Computed values

HNMe2 adsorbed on GaN(0001), with three F for every four top Ga atoms (coverage 0.95 per nm², intact) was studied in RPBE-D3//r²SCAN+rVV10 (remark: not checked against measurements; the slab has an unscreened polarization field; a bond of the surface opens), where its E_ads (negative for stable adsorption) equals -2.14 eV.
An ordered monolayer of the carboxylic acid C7HF5O2 (R-COOH → RCOO* + ½ H2, R = pentafluorophenyl) on clean Ag(111) (grafting density 3.97 molecules/nm², 2 per simulation cell) was studied in optB88-vdW on rev-vdW-DF2 geometries (remark: not checked against measurements), where its monolayer formation energy per molecule from the uncoated substrate and the vapor (negative values favorable) equals -1.06 eV.
Within RPBE on rescaled r²SCAN geometries, an extra F atom in amorphous Ru80P20 (mean over cells, without zero-point energy) (remark: not checked against measurements; leaves out a cell with no converged saddle; for H in metallic glasses such barriers are mostly above the measured ones; a learned potential made the glass) is found to have an activation energy for permeation per atom relative to F2 gas of 1.36 eV.
Within r²SCAN+rVV10, rock salt AlN with Be on 8.33% of the cation sites and Zr on 8.33% of the cation sites (stress-free, one quasi-random Al40Be4Zr4N48 cell) is found to have a mean Al charge state from Bader partitioning, positive for electron loss of 2.54 e, a mean Zr charge state from Bader partitioning, positive for electron loss of 2.37 e, a mean Be charge state from Bader partitioning, positive for electron loss of 1.74 e and a mean N charge state from Bader partitioning, positive for electron loss of -2.46 e.
The reaction O-H* + O-InCl2* → (O)2InCl* + HCl (later ligand exchange; following O-H* + InCl3 → O-InCl2* + HCl; the grafted In is bonded to one O and one OH of the surface) on hydroxylated bixbyite In2O3(111) with 3.4×10¹⁴ cm⁻² bridging OH groups (surface supercell of 1.78 nm²) was studied in transition-state theory on ωB97M-V//r²SCAN+rVV10 (remark: r2SCAN+rVV10 missed its lab check on barriers; the products lie above the transition state), where its log₁₀ of the first-order rate constant for barrier crossing at 100 °C, in s⁻¹ equals -17.4, its log₁₀ of the first-order rate constant for barrier crossing at 200 °C, in s⁻¹ equals -10.9, its log₁₀ of the first-order rate constant for barrier crossing at 300 °C, in s⁻¹ equals -6.6 and its log₁₀ of the first-order rate constant for barrier crossing at 400 °C, in s⁻¹ equals -3.6.
Within r2SCAN meta-GGA, a Ga atom (bonded to 4 O; 2.33 Å from the defect) at interstitial H (charge -1; as H on metal; nearest metals Ga at 1.6 Å, Ga at 2.3 Å, Ga at 2.8 Å, Ga at 2.9 Å and Zn at 3.0 Å) in amorphous Ga-Zn oxide (Ga:Zn = 5:1) (remark: not checked against measurements; a learned potential made the glass; usually not the lowest form at this charge; without the cell's charged background, about 0.2 eV higher per unit of positive charge; with the core hole its sign may differ) is found to have an initial-state gallium 1s core-electron binding energy minus its mean value in the film without defects of -0.03 eV and a defect-induced initial-state shift in the Ga 1s binding energy of the same atom of -0.10 eV.
A Zn atom (bonded to 4 O; 2.57 Å from the defect) at interstitial H (charge +1; as a hydroxyl; nearest metals Ga at 2.4 Å, Zn at 2.6 Å, Ga at 2.7 Å, Zn at 2.9 Å and Ga at 3.1 Å) in amorphous Ga-Zn oxide (Ga:Zn = 1:1) was studied in LAK on r²SCAN geometries (remark: such values missed their lab check; a learned potential made the glass), where its ⁶⁷Zn quadrupole coupling constant (C_Q) equals 7.1 MHz.
Within DFT (PBEsol), the band of the bend of GeH bonded to three Si (2 modes per cell) at the reacting site before the step O-H* + MoO2Cl2 → O-MoO2Cl* + HCl on Si0.5Ge0.5(100) with OH on the Si atom and H on the Ge atom of every dimer, alternating sides along the row (simulation cell of 1.2 nm²) (remark: not checked against measurements; one random arrangement of the alloy; rough, from few k-points) is found to have a sum of the two in-plane components of the infrared intensity per cell of 660 km/mol.
Within PBEsol + non-self-consistent spin-orbit coupling on rescaled r²SCAN geometries, a suspended 0.76 nm diameter [2-1-10]-oriented nanowire of Pd2Al3 (No. 164) (12 atoms per unit cell, composition Al7Pd5, T = 300 K, transport along the wire axis) (remark: not checked against measurements; partly reconstructed from the ideal cut) is found to have a ballistic conductance at E − E_F = -0.2 eV of 2.67 G₀, a ballistic conductance at E − E_F = -0.1 eV of 2.30 G₀, a ballistic conductance at E − E_F = +0.1 eV of 3.33 G₀ and a ballistic conductance at E − E_F = +0.2 eV of 3.09 G₀.
Ru on Al's site in wurtzite AlN (P63mc) (charge +2, spin 1/2, about Cs symmetry, nucleus: Al with 4 N at 1.86 to 1.96 Å, 3.18 Å from the atom with the most spin, mean of 2 alike) was studied in DD-PBE0 on HSE06 geometries, where its ²⁷Al C_Q equals 8.44 MHz and its Voronoi atomic spin population ρ equals 0.008 electrons.
Within r2SCAN meta-GGA, an O atom (bonded to 1 In and 3 Zn; to 1 In and 2 Zn without the defect; 2.58 Å from the defect) at interstitial H (charge -1; as H on metal; nearest metals Zn at 1.6 Å, Zn at 1.7 Å, In at 2.9 Å, In at 2.9 Å and Zn at 3.0 Å) in amorphous InGaZnO_x (In/Ga/Zn molar ratio 1/1/4) (remark: not checked against measurements; a learned potential made the glass; usually not the lowest form at this charge; without the cell's charged background, about 0.2 eV higher per unit of positive charge; with the core hole its sign may differ) is found to have an initial-state oxygen 1s core-electron binding energy minus its mean value in the film without defects of 0.01 eV and a defect-induced initial-state shift in the O 1s binding energy of the same atom of 0.07 eV.
An O atom (bonded to 3 In and 1 Ga; 3.28 Å from the defect) at an O vacancy (charge 0; the missing O was bonded to 1 In and 2 Ga; nearest metals Ga at 1.5 Å, In at 1.9 Å, Ga at 2.4 Å, In at 3.2 Å and Ga at 3.6 Å) in amorphous In-Ga oxide (In:Ga = 1:2) was studied in LAK on r²SCAN geometries (remark: such values missed their lab check; a learned potential made the glass), where its ¹⁷O quadrupolar coupling constant C_Q equals 2.72 MHz.
Within r²SCAN on HSE06 geometries, substitutional Co on the Zr site in monoclinic ZrO2 (No. 14) (charge +2, spin 5/2, about C1 symmetry, nucleus: Co with 6 O at 1.73 to 2.18 Å, part of the defect and with the most spin) (remark: not checked against measurements; a lower, rearranged state exists; the ground state is unsure) is found to have a cobalt-59 electric quadrupole coupling constant eQV_zz/h of 133 MHz.
W(C6H6)2(g) + 6 H2O2(g) → W(s) + C6H6(g) + 6 CO2(g) + 9 H2(g) was studied in rev-vdW-DF2 (remark: this method missed its lab check, putting depositions too far uphill), where its ΔE_el for the reaction equals -17.60 eV, its reaction free energy at 200 °C with each gas at 1 bar equals -24.42 eV, its reaction free energy at 300 °C with each gas at 1 bar equals -25.50 eV and its reaction free energy at 400 °C with each gas at 1 bar equals -26.58 eV.
Within rev-vdW-DF2, gaseous Cu4Ni2(dmae)4(acac)2(OH)2Cl4 (from the solid, SG P21/c, 2 formula units in the primitive cell) is found to have a molecular dipole moment of 0.43 D, a lowest harmonic frequency of 16 cm⁻¹, an average Cu–Cl bond length of 2.222 Å, an average Ni–O bond length of 2.038 Å, an average Cu–N bond length of 2.053 Å and an average Cu–O bond length of 2.080 Å.
Within HSE06 hybrid DFT, F on O's site next to Zr on Y's site in cubic Y2O3 (Ia-3) (charge +1, spin 1/2, on the Y site with 6 O at a mean 2.28 Å, about C1 symmetry, nucleus: O with 1 Zr at 2.25 Å and 3 Y at 2.29 to 2.34 Å, 2.25 Å from the atom with the most spin) (remark: the sign means little, as η is near 1) is found to have an oxygen-17 quadrupole coupling constant (QCC) of 0.73 MHz and an asymmetry parameter of the electric-field-gradient (EFG) tensor of 0.98.
Within TASK on r²SCAN geometries, α-Ga2O3 (R-3c) with F on 2.08% of the O sites (1.3×10²¹ cm⁻³) (periodic array of neutral dopants, at the undoped r2SCAN lattice, no spin-orbit coupling) (remark: the same calculation in HSE06 missed its lab check) is found to have a Drude effective mass of the dopant-free host with as many conduction electrons, modelled with rigid bands of 0.447 m_e and an unscreened intraband plasma energy ħω_p of the dopant-free host with the Fermi level rigidly shifted to the same electron density of 2.00 eV.
Within r²SCAN on r²SCAN+rVV10 geometries, a surface O atom (bonded to H and 2 La, and to In of the adsorbate; donating an H bond to O; 0.2 Å above the adsorbate-free surface's top heavy atom) beside the adsorbed product of the step O-H* + InMe3 → O-InMe2* + CH4 on hydroxyl-terminated hexagonal La2O3(0001) with a surface OH density of 10.0 nm⁻² (coverage = 0.83/nm2) (remark: one of several forms of this termination; the surface is metastable, as it has a lower form; the product may have lower forms) is found to have a ground-state partial charge on O from Bader analysis of -1.38 e.
Within r2SCAN meta-GGA, Mg at the Σ5 (001) twist boundary in face-centred cubic Ir (most stable site, solute coverage of 1 atom per 0.74 nm²) is found to have a d_min(Mg-Ir) at the Mg solute of 2.78 Å, a net atomic charge of the Mg solute (Bader) of 1.65 e and a Voronoi polyhedral volume of the Mg solute atom of 16.2 Å^3.
Within DLPNO-CCSD(T)/CBS//B3LYP-D4 plus ωB97M-V/SMD solvation, the aqueous cleavage of the Si-B bond of SiF3-BH3⁻ (a cluster model of boron-doped silicon) by water (associative mechanism, in pure water, 3 extra water molecules treated explicitly) (remark: this method missed its lab check) is found to have an activation free energy at 25 °C (largest rise from the reactants or any earlier minimum) of 147.4 kJ/mol and a decadic logarithm of the Eyring–Polanyi rate per bond in s⁻¹ at 25 °C in neat water of -13.0.
Within HSE06 hybrid DFT, interstitial O in amorphous In-Ga-Zn oxide (In:Ga:Zn = 4:1:1) (at a site where it rests at charge 0 as a peroxide ion, with O bonded to In at 2.32 Å, In at 2.35 Å, Zn at 2.49 Å, and O bonded to In at 2.24 Å, In at 2.27 Å, In at 2.62 Å) (remark: a learned potential made the glass; not checked against measurements, and a related check on crystals missed; the RPA puts such levels lower in energy; one site in one model; includes a lasting rearrangement of the glass) is found to have a (0/2-) transition level below the conduction band of 0.64 eV.
Within PBEsol on HSE06 geometries, a complex of B at a substitutional site and Te at a substitutional site in diamond cubic Si (No. 227) (charge 0, spin 1/2, about Cs symmetry, nucleus: Te with 1 B at 2.40 Å and 3 Si at 2.64 to 2.66 Å, part of the defect, 2.66 Å from the atom with the most spin) (remark: the cell is far too small for this state; sensitive to the k-mesh) is found to have a Voronoi atomic spin population ρ of 0.022 electrons.
Within HSE06 hybrid DFT, substitutional Zn on the Si site in 3C-SiC (3C structure, net charge 0, electron spin 1, approximate point group C3v) is found to have a total carbon spin population of 1.77 electrons, a total silicon spin population of 0.08 electrons and a total zinc spin population of 0.15 electrons.
Within r²SCAN+rVV10, an unsupported ultrathin film of rutile-phase SnO2 (P42/mnm) consisting of 6 cation planes parallel to (100) (2×1 periodicity, each surface with 1 × (3 O swapped for 2 N) per 30 Å² cell) (remark: not checked against measurements) is found to have a mean bond length of surface nitrogen with 3 cation neighbours of 2.17 Å, an average Bader charge on surface N atoms bonded to 3 cations of -1.37 e, a mean bond length of surface oxygen with 2 cation neighbours of 2.02 Å, an average Bader charge on surface O atoms bonded to 2 cations of -1.16 e, a mean bond length of surface oxygen with 3 cation neighbours of 2.02 Å and an average Bader charge on surface O atoms bonded to 3 cations of -1.30 e.
Within r²SCAN-D4//ωB97X-D3(BJ), the reactant complex of the gas-phase protolysis Ti(N(CH3)2)2Cl2 + HCOOH → Ti(N(CH3)2)2(HCOO)Cl + HCl (singlet spin state) (remark: not checked against measurements) is found to have a relative enthalpy at 298 K (vs. separated reactants) of -42.8 kJ/mol.
Within RPBE//rev-vdW-DF2, the reaction Ni(Me-amd)2* → Ni(Me-amd)* + Me-amd* on Al/Ni-terminated NiAl(110) precovered with 11.0 H per nm² (1.64 nm² cell, Me-amd: N,N'-dimethylacetamidinate) (remark: the barrier may be far too high, as the path may not begin at the reactant's lowest pose; it binds differently on the clean surface) is found to have a transition-state destabilization relative to the clean surface, both energies referenced to the gas (positive = less stable) of 1.15 eV.
A complex of substitutional Mg on the Ga site and substitutional N on the O site in beta-Ga2O3 (charge +3, spin 1/2, on the O site with 3 Ga at a mean 1.91 Å and the Ga site with 6 O at a mean 2.00 Å, about C1 symmetry, nucleus: O with 1 N at 1.34 Å, 1 Ga at 1.98 Å and 1 Mg at 2.17 Å, 1.34 Å from the atom with the most spin) was studied in HSE06 hybrid DFT, where its atomic p spin population ρ_p (PAW sphere) equals 0.111 electrons.
interfacial Ni in the Ru(0001)/N-TiN(111) coincidence interface (N-terminated TiN) (area per solute 1.01 nm², supercell with 16:13 surface cells, rotation angle 13.9°, in-plane strains in TiN of 0.3% and 0.3%) was studied in r2SCAN meta-GGA (remark: this method missed its lab check; an idealized interface, with no sites tried inside the TiN), where its Rice-Wang change in cleavage work per impurity atom (negative when embrittling), impurity left on the Ru side of the cleaved interface equals 0.11 eV and its change in the Griffith work of interfacial separation due to the solute (solute on the Ru fracture surface) equals 0.02 J/m^2.
The band of the bend of OH bonded to Mo (mixed with the torsion of OH bonded to Mo; the lower in wavenumber of 2 such; one mode per cell) at the reacting site after the step O-MoCl3(OH)* + H2O → O-MoCl2(OH)2* + HCl (earlier: MoCl5 binds at O-H and loses Cl as HCl, then H2O replaces the grafted group's Cl with OH, releasing HCl) on α-cristobalite SiO2(101) surface with 4.9 single silanol groups per nm² (simulation cell of 1.6 nm²) was studied in rev-vdW-DF2 (remark: not checked against measurements; the product may have lower forms), where its IR band intensity per simulation cell (electric field along the surface normal) equals 0.1 km/mol.
Within DD-r²SCAN, a complex of substitutional Be on the Al site and a vacant As site in zinc-blende AlAs (No. 216) (lowest formation energy configuration for each q) (remark: not checked against measurements) is found to have a lowest of the three principal elastic dipole components, charge +2, Fermi level pinned to the VBM (positive = lattice dilation) of 2.8 eV, an elastic dipole P_mid (intermediate eigenvalue, positive for outward expansion of the crystal), charge +2, E_F = VBM of 2.8 eV and a highest principal component of the elastic dipole tensor, P_max (charge state +2, Fermi level at the valence band maximum, positive for expansion of the host) of 4.0 eV.
Within rev-vdW-DF2, an ordered monolayer of the phosphonic acid C4H11O3P (R-PO(OH)2 → RPO3H* + H*, R = butyl, H* on a surface anion) on clean alpha-Al2O3 (1-102) (grafting density 4.11 molecules/nm², 1 per simulation cell) (remark: this kind of calculation missed its lab check; such tilts were far too large) is found to have a chain tilt angle from the surface normal of 41 degrees.
SiMe3(NMe2) adsorbed on GaAs(100)-(2×2), ending in As-S pairs (coverage 0.78 per nm², intact) was studied in r²SCAN+rVV10, where its net Bader charge of the adsorbate equals 0.03 e and its adsorption-induced vacuum level shift equals -0.54 eV.